Task: estimate the r²SCAN+rVV10 result for the clean ZrN(100) surface with an adsorbed Al_4 cluster (putative global minimum, unreacted with the surface) (remark: this method missed its lab check).
Answer: energy per atom to break the cluster up completely into isolated adatoms on the surface 0.23 eV, energy required to detach a single atom from the cluster onto the bare surface as an isolated adatom 0.40 eV, energy per atom relative to the bulk metal -0.06 eV, energy released per atom on forming the adsorbed cluster from free gas-phase atoms (positive if exothermic) 3.80 eV and fragmentation energy, N → 2 + 2 atoms, both fragments adsorbed 0.12 eV

Task: estimate the rev-vdW-DF2//r²SCAN+rVV10 result for SiH4 adsorbate on hydroxylated hexagonal wurtzite ZnO(10-10) with surface densities of 3.0 nm⁻² terminal OH, 3.0 nm⁻² bridging OH and 3.0 nm⁻² H2O (molecular adsorption, coverage 0.75 nm⁻²) (remark: not checked against measurements).
Answer: adsorbate binding energy E_b (more negative = stronger binding) -0.25 eV

Q: What does rev-vdW-DF2//r²SCAN+rVV10 give for BCl3 on the hydroxylated (-111) facet of monoclinic-phase ZrO2 bearing 4.5 bridging OH nm⁻² (molecular adsorption, coverage 0.75 nm⁻²) (remark: not checked against measurements; a bond of the surface opens)?
A: The adsorbate binding energy E_b (more negative = stronger binding) is -2.30 eV.

Q: What does HSE06 on r²SCAN geometries give for an In atom (bonded to 5 O at 2.06 to 2.19 Å) in InGaZnO4 (amorphous, low density, 5.53 g/cm³) (pristine, quenched model 8) (remark: such values missed their lab check, which had only other elements; a learned potential made the glass)?
A: The quadrupole coupling constant C_Q of ¹¹⁵In is 219 MHz.

Q: What does DFT (r2SCAN) give for P21/c monoclinic Hf0.5Zr0.5O2 with 6.25% Gd and 3.12% Ce cation-site substitution and 1.56% compensating O-site vacancies (unstressed, disorder represented by a single Zr15Hf14Gd2CeO63 quasirandom cell) (remark: not checked against measurements)?
A: The one third of the trace of the optical dielectric tensor is 4.69.

Task: estimate the DLPNO-CCSD(T)/CBS//B3LYP-D4 plus ωB97M-V/SMD solvation result for Si–Ge bond cleavage in SiHF2-GeH3 (a cluster model of SiGe) by F⁻ in aqueous solution (explicit solvation by 3 further H2O, 1 mol dm⁻³ etchant, by an associative mechanism) (remark: this method missed its lab check; in ωB97M-V/SMD it lies below a neighboring minimum, so is no barrier from that side).
Answer: G_rel(TS2) at 25 °C (Si–O bond making, isolated reactants = 0) 26.2 kJ mol⁻¹ and G_rel of the 4th TS (2 hydrogen transfers, 25 °C, zero at separated reactants) 15.2 kJ mol⁻¹

Task: estimate the transition-state theory on r²SCAN+rVV10 result for the reaction Si-C + H2O → Si-OH + H-C of one molecule with one Si-C bond in hydrogenated amorphous silicon carbide (SiC:H) with 42% H (modelled as Si40C44H60) (at one 1.91 Å bond picked for a low product, with the attacked Si bonded to 1 H and 3 C, and the leaving C to 1 H and 3 Si at angles of 101°, 103° and 131° to the bond) (remark: not checked against measurements; the glass is a bond-switching model; no tunnelling or back reaction).
Answer: log10 of the pre-exponential factor in s⁻¹ at 900 °C, including the zero-point contribution 12.4

Task: estimate the RPBE//r²SCAN+rVV10 result for the reaction BuCCH → C6H9* + H* (by C-H scission, with the H going to the surface's N; BuCCH = 1-hexyne) on TiN(100) (clean surface) (simulation cell cross-section 1.16 nm²) (remark: r2SCAN+rVV10 missed its lab check on barriers).
Answer: activation energy from the adsorbed state 0.92 eV and apparent activation energy relative to the separated reactants 1.20 eV

Task: estimate the DFT-PBEsol result for L12 Rh3Sc (relaxed using the r2SCAN functional).
Answer: resistivity–mean free path product, constant-λ approximation 7.21 ×10⁻¹⁶ Ω m²

Task: estimate the HSE06//r²SCAN+rVV10 result for the initially bare GaN(10-10) surface at HCl coverage of 4.1 nm⁻² (0.99 nm^2 surface supercell).
Answer: E_VBM − E_vac for the upper half of the slab -7.84 eV and E_LUMO − E_vac for the upper half of the slab -3.82 eV

Task: estimate the HSE06-D3//r²SCAN+rVV10 result for SiCl4 adsorbed on a β-Si3N4(0001) surface terminated with 6.0 OH nm⁻² and 6.0 NH nm⁻² (molecular adsorption, coverage 0.67 nm⁻²) (remark: not checked against measurements; the surface is metastable, as it has a lower form).
Answer: adsorbate binding energy E_b (more negative = stronger binding) -0.48 eV

Task: estimate the DFT (r2SCAN) result for Si-doped wurtzite Al0.75Sc0.25N with Si on 6.25% of cation sites and charge-compensating vacancies on 2.08% of cation sites ((0001) film, +1% biaxial strain, one Al32Sc12Si3N48 SQS, single-domain) (remark: the same calculation in r2SCAN+rVV10 missed its lab check).
Answer: clamped-film piezoelectric coefficient d33,f along the film normal 11.00 pm/V

Q: What does DFT-PBEsol give for a substrate-free layer, 0.23 nm thick, parallel to the (111) plane of platinum (Fm-3m) (1 monolayer, 300 K, transport along [10-1]) (remark: not checked against measurements)?
A: The ballistic conductance normalised to width is 7.78 G₀/nm, the ballistic electrical conductance divided by cross-section area is 2.67 ×10¹⁵ S/m², the Sharvin conductance per unit area relative to the bulk value is 1.25 and the ratio of electrical conductivity to that of the bulk for a common constant relaxation time is 1.75.

Q: What does r²SCAN ΔSCF on HSE06 geometries give for an Al atom (bonded to 5 O at 1.77 to 1.99 Å; 2.1 Å from the defect's centre; 1.9 Å into the amorphous Al2O3 from the interface at the Ga face (0001) of Al0.25Ga0.75N) at an O vacancy (charge +2; 0.8 Å into the amorphous Al2O3 from the interface at the Ga face (0001) of Al0.25Ga0.75N) in a stack of Al2O3/Al0.25Ga0.75N(0001) interface (remark: atoms' shifts narrowly missed their lab check; one small model of the interface; the glass has partly ordered; the frozen core made Al's shifts 12% off in test molecules; includes this model's interface dipole)?
A: The E_B(Al 2p) − ⟨E_B⟩(Al 2p inside defect-free Al0.25Ga0.75N) is 1.98 eV.

Task: estimate the DFT-PBEsol result for Mg-Hf co-doped wurtzite Al0.67Sc0.33N with 4.17% Mg and 4.17% Hf on the cation sites (unstressed, disorder represented by a single Al28Sc16Hf2Mg2N48 quasirandom cell) (remark: the same calculation in r2SCAN+rVV10 missed its lab check).
Answer: high-frequency relative permittivity ε_∞ perpendicular to c 5.53 and high-frequency relative permittivity ε_∞ along c 5.90

Q: What does hybrid DFT (HSE06) give for the Al vacancy (VAl) in θ-aluminum oxide (C2/m) (charge +1, spin 1, on the Al site with 4 O at a mean 1.77 Å, about C1 symmetry, nucleus: O with 4 Al at 1.80 to 2.04 Å, 2.63 Å from the atom with the most spin) (remark: the state is in doubt)?
A: The smallest-magnitude principal value of the ¹⁷O hyperfine tensor is -0.59 MHz, the ¹⁷O principal hyperfine coupling constant (middle by magnitude) is -0.63 MHz, the largest-magnitude principal value of the ¹⁷O hyperfine tensor is -9.03 MHz and the core contribution to the ¹⁷O Fermi contact term is 2.15 MHz.

Q: What does DFT (r2SCAN) give for a pair of substitutional tantalum (replacing aluminum) and interstitial oxygen atoms in aluminum (Fm-3m) (108-site supercell, pair separation 2.16 Å, 3 common host neighbors, O coordinated by 3 Al)?
A: The shortest oxygen-aluminum distance is 1.82 angstrom.

Task: estimate the r²SCAN on r²SCAN+rVV10 geometries result for a surface Ir atom (bonded to 9 Ir, and to Cl of the adsorbate; level with the adsorbate-free surface's top heavy atom; one of 4 alike) beside reacted GaCl3 (split into Cl2Ga (on Ir) and Cl (on Ir)) on bare Ir(111) (coverage 0.98 per nm²) (remark: other products may be lower).
Answer: ground-state Bader charge of Ir 0.05 e, Bader charge of Ir with the core hole (hole charge included) -0.10 e and max–min spread in initial-state Ir 4f7/2 chemical shifts among like atoms 0.14 eV

Task: estimate the ωB97M-V/SMD//B3LYP-D4 result for the intermediate in the aqueous cleavage of the Si-H bond of SiH-H on an edge of a ten-atom cage cut from silicon and capped with H, as on a (100) face (a cluster model of silicon) by HF (3 further explicit waters, etchant at 1 mol/L, associative path; at this point: adduct).
Answer: WBI(Si–H_leaving) 0.91, IAO charge on the central Si atom 0.57 e, leaving H atom charge (IAO) -0.15 e and Wiberg bond order of the new Si–F bond 0.29

Q: What does DFT (r2SCAN) give for Si-terminated fluorite NiSi2(111) roughened by a compact island of about half a monolayer of its own atoms (as-cut spacing of 0.78 Å from the top layer to the (Ni) layer below, A = 151 Å² per surface cell) (remark: not checked against measurements)?
A: The k∥-conserving fraction of electron reflection is 0.61 and the electron band-switching probability on reflection is 0.33.

Task: estimate the rev-vdW-DF2 result for the ZnCl adsorbate on Ru(0001) (remark: some starts fell apart, so it may be short-lived).
Answer: Bader net charge Q_ads 0.01 e, adsorption-induced work function shift Δφ for a surface area of 1.02 nm² per adsorbate 0.82 eV and maximum harmonic vibrational wavenumber of the adsorbate 401 cm-1

Task: estimate the B2GP-PLYP-D3(BJ)//ωB97X-D3(BJ) result for the gas-phase dissociative electron attachment e⁻ + SiCl2(OSiMe3) → SiCl(OSiMe3)⁻ + Cl (remark: not checked against measurements).
Answer: thermodynamic threshold energy at 0 K 2.29 eV

Q: What does harmonic transition-state theory on r²SCAN+rVV10//rev-vdW-DF2 give for the elementary step Ta(CH3)2* + * → Ta(CH3)* + CH3* on Si-terminated TaSi2(10-12) (remark: the same calculation in rev-vdW-DF2 missed its lab check on barriers)?
A: The 200 °C forward rate constant, log10(k/s⁻¹) is 9.6, the 300 °C forward rate constant, log10(k/s⁻¹) is 10.1, the 400 °C forward rate constant, log10(k/s⁻¹) is 10.5 and the log10(k_rev/s⁻¹) at 300 °C, per site at unit coverages is 4.8.

Q: What does DFT-PBEsol give for the band of the antisymmetric Si-C stretch of CH3 bonded to Si (mixed with the rock of CH3 bonded to Si; one mode per cell) at the reacting site after the step O-H* + SiMe3(NMe2) → O-SiMe3* + HNMe2 on hydroxylated MgO(111), with 13.1 bridging OH per nm² (supercell cross-section 0.9 nm²) (remark: such values missed their lab check in r2SCAN+rVV10; the product may have lower forms)?
A: The harmonic vibrational frequency is 632 cm-1.